First-principles data

We ran ωB97M(2) with measured sublimation enthalpies on the reaction Ru(cod)(CO)3(g) + 2 CH3CH(CH3)OH(g) → Ru(s) + 2 CH3C(CH2)OH(g) + 4 C2H4(g) + 3 CO(g) (cod: 1,5-cyclooctadiene) (remark: the same calculation in ωB97M-V missed its lab check) and found that its reaction enthalpy at 298 K is 5.45 eV. We ran PBEsol (partly with r²SCAN force constants) + T-matrix and Boltzmann transport on substitutional tin on the aluminum site (Sn_Al) in cubic AlP (charge +1, no free-carrier scattering, 1e20 defects/cm³) (remark: the same calculation in r2SCAN missed its lab check on dopants that give free carriers) and found that its lattice thermal conductivity at 300 K (with only the defect's mass change) is 39.5 W/(m K). When the open ledge with line direction [11-2] on the (111)-oriented surface of Rh [Fm-3m] (unreconstructed, one layer high, from the vicinal (465) surface with terraces 13.3 Å wide, for the Rh atom with 10 neighbours within 3.20 Å) is calculated with PBEsol, the outward displacement from the bulk site (normal to the vicinal surface) is 0.03 Å, the mean change in its bond lengths from the bulk is -0.2 % and the centre of its occupied d states (relative to the Fermi level) is -2.73 eV. We ran RPBE on r²SCAN+rVV10 geometries on lone rhodium atom on a free-standing one-layer 1H-MoSe2 membrane with one vacant Se column (two Se atoms missing) (remark: not checked against measurements; the saddle is unconfirmed; leaving the opening costs more) and found that its barrier to pass through the sheet from where it lands is 1.68 eV. We ran r²SCAN+rVV10 on P21/c-phase HfO2 doped with silicon (6.25% of cations) and containing uncompensated oxygen vacancies (3.12% of oxygen sites) (stress-free, one quasi-random Hf30Si2O62 cell) (remark: not checked against measurements) and found that its energy relative to the polar Pca21 phase is -58.8 meV per formula unit. When the fcc-Cu(111)/bcc-W(110)/fcc-Cu(111) double interface enclosing 7 atomic planes of W (listed from the bottom up, matched at 9:7:9 surface cells, strained by up to 1.7%, each crystal's close-packed rows turned from the last one's by 7° then 7°, the two leads twinned) is calculated with LAK + Landauer transport (remark: the same calculation in r2SCAN missed its lab check on sharp joins of pure metals; an idealized interface), the specific resistance is 5.19 fΩ m², the mean electron reflection probability is 85.3 % and the Landauer conductance per area is 0.1643 ×10¹⁵ S/m². When the gas-phase ion-pair formation e⁻ + nPrNH2 → CH3CH2CHNH2⁺ + H⁻ + e⁻ (parent molecule: propylamine) is calculated with ωB97M-V//ωB97X-D3(BJ) (remark: not checked against measurements), the thermochemical threshold energy at 0 K is 8.58 eV. When an isolated pair of neutral Mg and S atoms (lowest electronic state found, relative to the separate atoms) is calculated with scalar-relativistic LDA (remark: not checked against measurements), the interaction energy (0.9 Å apart) is 70.85 eV, the interaction energy (1 Å apart) is 47.64 eV, the interaction energy (1.1 Å apart) is 32.63 eV, the interaction energy (1.2 Å apart) is 22.17 eV, the interaction energy (1.3 Å apart) is 14.46 eV and the interaction energy (1.4 Å apart) is 8.712 eV.